crystal; case; theory; remark; energy of the molecule beside the bond before it reacts (relative to the free gas and the empty glass) [eV]
silicon-rich amorphous SiN:H network in which H makes up 13% of the atoms (Si52N56H16 cell); reaction Si-H + H2O → Si-OH + H2 of one molecule with one Si-H bond, at one 1.49 Å bond picked as typical, with the attacked Si bonded to 1 H, 1 N and 2 Si, and the leaving H to 1 Si; r²SCAN+rVV10; "not checked against measurements; the glass is a bond-switching model"; -0.73
non-crystalline InGaZnO4; reaction Ga-O + H2 → Ga-H + H-O of one molecule with one Ga-O bond, at one 1.86 Å bond picked as typical, with the attacked Ga bonded to 4 O, and the leaving O to 2 Ga, 1 Zn and 1 In at angles of 83°, 98° and 116° to the bond; r²SCAN+rVV10; "not checked against measurements; a learned potential made the glass; the search is unsure in glasses with a metal"; 0.91
hydrogenated amorphous SiCN with 39 atomic percent hydrogen (simulated as Si36N22C28H54); reaction Si-C + HBr → Si-Br + H-C of one molecule with one Si-C bond, at one 1.87 Å bond picked for a low product, with the attacked Si bonded to 1 H, 1 N and 2 C, and the leaving C to 4 Si at angles of 104°, 108° and 129° to the bond; r²SCAN on r²SCAN+rVV10 geometries; "not checked against measurements; the glass is a bond-switching model"; -0.18
non-crystalline Si4O5N2; reaction Si-N + H2O → Si-OH + H-N of one molecule with one Si-N bond, single site selected for low E_TS, d(Si–N) = 1.75 Å, attacked Si bonded to 2 O + 2 N, leaving N to 3 Si, ∠Si–N–Si = 115° and 129° from this bond; r²SCAN+rVV10; "not checked against measurements; a learned potential made the glass"; -0.63
amorphous HfO2; reaction Hf-O + NH3 → Hf-NH2 + H-O of one molecule with one Hf-O bond, at one 3.55 Å bond picked for a low transition state, with the attacked Hf bonded to 6 O, and the leaving O to 3 Hf at angles of 85°, 95° and 126° to the bond; rev-vdW-DF2 on r²SCAN+rVV10 geometries; "not checked against measurements; a learned potential made the glass; other bonds change too; the search is unsure in glasses with a metal; counted from a lower form of the glass"; 0.46
low-density SiO2 glass; reaction Si-O + H2O → Si-OH + H-O of one molecule with one Si-O bond, for cleavage of one 1.63 Å bond selected for a low transition-state energy, where the attacked Si has 4 O neighbors and the departing O has 2 Si neighbors, with an Si–O–Si angle of 125°; r²SCAN on r²SCAN+rVV10 geometries; "not checked against measurements; the glass is a bond-switching model"; -0.39
non-crystalline Zr2Al2O7; reaction Al-O + NH3 → Al-NH2 + H-O of one molecule with one Al-O bond, one site chosen for a low-lying TS, bond length 1.85 Å, attacked Al neighbors: 5 O, leaving O neighbors: 1 Al + 3 Zr, angles to the bond: 91°, 101°, 110°; r²SCAN+rVV10; "not checked against measurements; a learned potential made the glass; the search is unsure in glasses with a metal"; -0.33
non-crystalline Al2O3; reaction Al-O + HF → Al-F + H-O of one molecule with one Al-O bond, one scissile bond of 1.88 Å selected for a low-lying transition state, with 5 O around the target Al and 3 Al around the leaving O, whose other bonds are at 94° and 131° to it; PBE0-D3(BJ) on r²SCAN+rVV10 geometries; "not checked against measurements; a learned potential made the glass; other bonds change too; the search is unsure in glasses with a metal"; -0.46
amorphous SiO2 with one OH group to six Si (modelled as Si36O75H6); reaction Si-OH + H2O → Si-OH + H2O of one molecule with one Si-OH bond, at one 1.62 Å bond picked for a low product, with the attacked Si bonded to 4 O, and the leaving O to 1 H and 1 Si at an angle of 116° to the bond; rev-vdW-DF2 on r²SCAN+rVV10 geometries; "not checked against measurements; the glass is a bond-switching model"; -0.03
non-crystalline GeS2; reaction Ge-S + HF → Ge-F + H-S of one molecule with one Ge-S bond, for cleavage of one 2.25 Å bond selected for a low transition-state energy, where the attacked Ge has 4 S neighbors and the departing S has 2 Ge neighbors, with an Ge–S–Ge angle of 104°; r²SCAN on r²SCAN+rVV10 geometries; "not checked against measurements; a learned potential made the glass; other bonds change too; includes a lasting rearrangement of the glass"; -0.02
organosilicate glass (SiCOH) with CH3/Si = 1/3 (Si30C10O55H30 model); reaction Si-O + HF → Si-F + H-O of one molecule with one Si-O bond, for one representative 1.6 Å Si–O bond, attacked Si coordinated by 4 O, leaving O by 2 Si, Si–O–Si angle 164°; r²SCAN on r²SCAN+rVV10 geometries; "not checked against measurements; the glass is a bond-switching model"; -0.34
non-crystalline ZrSiO4; reaction Si-O + H2O → Si-OH + H-O of one molecule with one Si-O bond, attack on Si with 4 O ligands, at one bond of length 1.64 Å selected for a low TS, leaving O attached to 1 Si and 2 Zr at 100° and 137° relative to the bond; r²SCAN+rVV10; "not checked against measurements; a learned potential made the glass; other bonds change too; the search is unsure in glasses with a metal"; -1.19
organosilicate glass (SiCOH) with one methyl group to each Si (modelled as Si22C22O33H66); reaction Si-CH3 + H2O → Si-OH + CH4 of one molecule with one Si-CH3 bond, at one 1.84 Å bond picked as typical, with the attacked Si bonded to 3 O and 1 C, and the leaving C to 3 H and 1 Si at angles of 111°, 111° and 111° to the bond; PBE0-D3(BJ) on r²SCAN+rVV10 geometries; "not checked against measurements; the glass is a bond-switching model"; -0.51
non-crystalline MgSiO3; reaction Si-O + NH3 → Si-NH2 + H-O of one molecule with one Si-O bond, attack on Si in one SiO4 unit, breaking a representative 1.61 Å bond to O with 1 Si and 3 Mg neighbors at 82°, 99° and 113° to that bond; r²SCAN+rVV10; "not checked against measurements; a learned potential made the glass; other bonds change too; the search is unsure in glasses with a metal"; 0.81
amorphous SiOCN with 11% H (modelled as Si40O40N18C10H14); reaction Si-O + HF → Si-F + H-O of one molecule with one Si-O bond, at one 1.66 Å bond picked as typical, with the attacked Si bonded to 2 O, 1 N and 1 C, and the leaving O to 2 Si at an angle of 120° to the bond; PBE0-D3(BJ) on r²SCAN+rVV10 geometries; "not checked against measurements; the glass is a bond-switching model"; -0.43
amorphous porous organosilicate (SiCOH) with a 2:3 molar ratio of methyl groups to silicon (Si27C18O45H54 structural model); reaction Si-O + HBr → Si-Br + H-O of one molecule with one Si-O bond, for one representative 1.61 Å Si–O bond, attacked Si coordinated by 4 O, leaving O by 2 Si, Si–O–Si angle 143°; PBE0-D3(BJ) on r²SCAN+rVV10 geometries; "not checked against measurements; the glass is a bond-switching model"; -0.41
non-crystalline TiO2; reaction Ti-O + H2 → Ti-H + H-O of one molecule with one Ti-O bond, scission of one 1.82 Å bond chosen for its low-energy product, with 5 O around the attacked titanium and 2 Ti subtending 146° at the leaving oxygen; r²SCAN on r²SCAN+rVV10 geometries; "not checked against measurements; a learned potential made the glass; other bonds change too; the search is unsure in glasses with a metal"; 0.81
B- and P-doped silica glass with B:P:Si = 3:2:14 (simulated as Si28B6P4O75); reaction B-O + HCl → B-Cl + H-O of one molecule with one B-O bond, breaking one 1.35 Å bond picked to give a low-energy product, where the target B has 3 bonds to O and the outgoing O has 1 to B and 1 to Si, meeting at 134°; rev-vdW-DF2 on r²SCAN+rVV10 geometries; "not checked against measurements; the glass is a bond-switching model"; 0.10
amorphous Hf2Si2O5N2; reaction Si-N + H2O → Si-OH + H-N of one molecule with one Si-N bond, at one 1.69 Å bond picked as typical, with the attacked Si bonded to 2 O and 2 N, and the leaving N to 3 Si at angles of 120° and 151° to the bond; rev-vdW-DF2 on r²SCAN+rVV10 geometries; "not checked against measurements; a learned potential made the glass; other bonds change too; the search is unsure in glasses with a metal"; -1.38
P-doped silica glass (PSG, atomic P/Si = 1/8, Si32P4O74 supercell); reaction Si-O + HCl → Si-Cl + H-O of one molecule with one Si-O bond, for one representative 1.61 Å Si–O bond, attacked Si coordinated by 4 O, leaving O by 2 Si, Si–O–Si angle 158°; r²SCAN on r²SCAN+rVV10 geometries; "not checked against measurements; the glass is a bond-switching model"; -0.05
hydrogenated a-Si containing 10 atomic percent hydrogen (represented by H12Si108); reaction Si-Si + NH3 → Si-NH2 + H-Si of one molecule with one Si-Si bond, for cleavage of one 2.49 Å bond selected for a low saddle-point energy, between the attacked Si (bonded to 4 Si) and the leaving Si (bonded to 4 Si, at 82°, 111° and 132° to the bond); rev-vdW-DF2 on r²SCAN+rVV10 geometries; "not checked against measurements; a learned potential made the glass; some cells of the glass have a lower form"; 0.00
non-crystalline Si2N2O; reaction Si-O + HF → Si-F + H-O of one molecule with one Si-O bond, at one Si–O–Si linkage of 120°, 1.63 Å breaking bond selected for a low-energy saddle point, target Si bonded to 3 O and 1 N, leaving O to 2 Si; rev-vdW-DF2 on r²SCAN+rVV10 geometries; "not checked against measurements; a learned potential made the glass"; -0.53
SiOₓ (amorphous, x = 1.5, cell formula Si44O66); reaction Si-Si + NH3 → Si-NH2 + H-Si of one molecule with one Si-Si bond, at one 2.36 Å bond picked for a low product, with the attacked Si bonded to 2 O and 2 Si, and the leaving Si to 2 O and 2 Si at angles of 97°, 115° and 117° to the bond; r²SCAN on r²SCAN+rVV10 geometries; "not checked against measurements; the glass is a bond-switching model"; -0.45
non-crystalline AlN; reaction Al-N + NH3 → Al-NH2 + H-N of one molecule with one Al-N bond, one 1.86 Å bond, chosen for its low-lying saddle point, between the attacked Al (bonded to 4 N) and the leaving N (bonded to 4 Al, at 86°, 107° and 162° to the bond); PBE0-D3(BJ) on r²SCAN+rVV10 geometries; "not checked against measurements; a learned potential made the glass; other bonds change too; the search is unsure in glasses with a metal"; -0.33
hydrogenated amorphous silicon carbonitride (SiCN:H) with 21% H (modelled as Si46N32C26H28); reaction Si-C + H2O → Si-OH + H-C of one molecule with one Si-C bond, at one 1.9 Å bond picked as typical, with the attacked Si bonded to 2 N and 2 C, and the leaving C to 2 H and 2 Si at angles of 107°, 110° and 112° to the bond; PBE0-D3(BJ) on r²SCAN+rVV10 geometries; "not checked against measurements; the glass is a bond-switching model; other bonds change too; this glass's gap and easiest reactions may be those of defects"; 0.86
non-crystalline As2Se3; reaction As-As + H2O → As-OH + H-As of one molecule with one As-As bond, at one 2.52 Å bond picked for a low transition state, with the attacked As bonded to 2 Se and 1 As, and the leaving As to 2 Se and 1 As at angles of 86° and 96° to the bond; r²SCAN on r²SCAN+rVV10 geometries; "not checked against measurements; a learned potential made the glass; includes a lasting rearrangement of the glass"; 0.70
amorphous Zn2SiO4; reaction Zn-O + H2O → Zn-OH + H-O of one molecule with one Zn-O bond, at one 1.96 Å bond picked as typical, with the attacked Zn bonded to 4 O, and the leaving O to 1 Si and 2 Zn at angles of 113° and 121° to the bond; r²SCAN on r²SCAN+rVV10 geometries; "not checked against measurements; a learned potential made the glass; other bonds change too; the search is unsure in glasses with a metal"; -0.14
amorphous SiOₓ with x = 1.75 (modelled as Si40O70); reaction Si-O + NH3 → Si-NH2 + H-O of one molecule with one Si-O bond, at one 1.63 Å bond picked as typical, with the attacked Si bonded to 3 O and 1 Si, and the leaving O to 2 Si at an angle of 147° to the bond; rev-vdW-DF2 on r²SCAN+rVV10 geometries; "not checked against measurements; the glass is a bond-switching model; other bonds change too"; 0.02
hydrogenated amorphous silicon carbide (SiC:H) with 42% H (modelled as Si40C44H60); reaction Si-C + H2 → Si-H + H-C of one molecule with one Si-C bond, at one 1.88 Å bond picked as typical, with the attacked Si bonded to 1 H and 3 C, and the leaving C to 2 H and 2 Si at angles of 108°, 111° and 112° to the bond; rev-vdW-DF2 on r²SCAN+rVV10 geometries; "not checked against measurements; the glass is a bond-switching model"; 0.24
non-crystalline ZrO2; reaction Zr-O + H2O → Zr-OH + H-O of one molecule with one Zr-O bond, scission of one 1.96 Å bond chosen for its low-energy product, with 6 O around the attacked zirconium and 2 Zr subtending 146° at the leaving oxygen; r²SCAN+rVV10; "not checked against measurements; a learned potential made the glass; other bonds change too; the search is unsure in glasses with a metal"; -0.83
amorphous Si3N4; reaction Si-N + H2S → Si-SH + H-N of one molecule with one Si-N bond, at one 1.74 Å bond picked as typical, with the attacked Si bonded to 4 N, and the leaving N to 3 Si at angles of 109° and 130° to the bond; r²SCAN+rVV10; "not checked against measurements; a learned potential made the glass; other bonds change too"; 3.63
boron-doped amorphous silica (4 B per 15 Si, Si30B8O72 supercell); reaction Si-O + HF → Si-F + H-O of one molecule with one Si-O bond, for cleavage of one 1.63 Å bond selected for a low transition-state energy, where the attacked Si has 4 O neighbors and the departing O has 2 Si neighbors, with an Si–O–Si angle of 133°; r²SCAN on r²SCAN+rVV10 geometries; "not checked against measurements; the glass is a bond-switching model"; -0.42